Simulation summary

crystal & system & method & remark & per-interface interlayer cohesive energy [meV/Å²] \\
\hline
few-layer WS$_2$ (N = 6) with AbA BcB AbA CaC AbA BcB stacking & sites lettered from the bottom, anions in capitals & rev-vdW-DF2 & not checked against measurements; this method probably binds layers somewhat too strongly & 22.58 \\